Simulation summary

an O vacancy holding one H in amorphous In-Hf-Zn oxide (In:Hf:Zn = 3:1:2) (charge +1, with H bonded to In at 1.83 Å, In at 2.14 Å, and 2.72 Å from the nearest O) was studied in r2SCAN meta-GGA (remark: a learned potential made the glass; this method's wavenumbers just missed their lab check), where its highest-frequency H vibrational mode (harmonic) equals 1485 cm^-1 and its Bader atomic charge of H equals -0.48 e.